DFT results

NbMoSSe3 [P3m1] / PBEsol (remark: doubtful: it includes the strain energy of another functional's geometry) / formation enthalpy: -0.83 eV/atom
AuPt<sub>2</sub> [No. 164] / r2SCAN / formation enthalpy: 0.04 eV/atom
W<sub>3</sub>MoSi<sub>2</sub>C<sub>6</sub> [No. 156] / LDA / formation enthalpy: 0.37 eV/atom
Sr<sub>3</sub>PbTe<sub>4</sub> [No. 47] / r2SCAN / formation enthalpy: -1.65 eV/atom
Ag<sub>3</sub>TaSSe<sub>3</sub> [No. 160] / r²SCAN+D3(BJ)-ATM+SOC / formation enthalpy: -0.48 eV/atom
LiZrRuP [F-43m] / PBEsol / formation enthalpy: -0.67 eV/atom
In<sub>2</sub>Al<sub>4</sub>N<sub>3</sub>As<sub>3</sub> [No. 156] / LDA / formation enthalpy: -0.46 eV/atom
YPdZn [No. 63] / r2SCAN / formation enthalpy: -0.76 eV/atom
NbGe<sub>2</sub> (niobium digermanide) [No. 70] / r2SCAN / formation enthalpy: -0.29 eV/atom; vs measured: NbGe2 (hexagonal, P6222): formation enthalpy = -87.1 kJ/mol, or -0.301 eV/atom (298 K, derived from disproportionation temperature and thermodynamic data)
CuAgCoBr<sub>4</sub> [No. 82] / PBEsol / formation enthalpy: -0.37 eV/atom
Hg3SbAs2P3 [Cm] / HSE06+D3(BJ) (remark: doubtful: it includes the strain energy of another functional's geometry) / formation enthalpy: 0.16 eV/atom
Cd<sub>4</sub>HgSeTe<sub>4</sub> [No. 119] / LDA / formation enthalpy: -0.34 eV/atom